compound; case; theory; remark; result
bare amorphous HfO₂ substrate; "reaction [C4H9S]* + Hf(NMe2)4 → NMe2* + [C4H9S]Hf(NMe2)3 (Hf(NMe2)4 = tetrakis(dimethylamido)hafnium) at a full inhibitor layer of butanethiol (bound by BuSH → C4H9S* + H*; 0.8 per nm²), surface cell area 1.19 nm², p = 10 Pa"; transition-state theory on HSE06-D3(BJ)//r2SCAN+rVV10; "not checked against measurements; in the adsorbed product the ligand only bridges to the surface; no saddle was found; one patch of a glass that a learned potential made; the products lie above the transition state; with estimated vibrations"; "base-10 logarithm of the per-site net rate in s⁻¹ at 150 °C, assuming no competing reactions -20.1; base-10 logarithm of the per-site net rate in s⁻¹ at 250 °C, assuming no competing reactions -12.0; base-10 logarithm of the per-site net rate in s⁻¹ at 350 °C, assuming no competing reactions -6.5"
bare TiN(100); "(ethylcyclopentadienyl)(pyrrolyl)ruthenium adsorbed on a full inhibitor layer of aniline (bound by aniline → C6H6N* + ½ H2; 4.5 per nm²), 1.78 nm² cell"; r2SCAN+rVV10; its electronic state is in doubt; "shortest distance from the molecule's Ru to an inhibitor's H 3.03 Å; height of the precursor's Ru relative to the undisturbed layer's topmost non-H atom 3.5 Å; net Bader charge of the adsorbed molecule 0.00 e"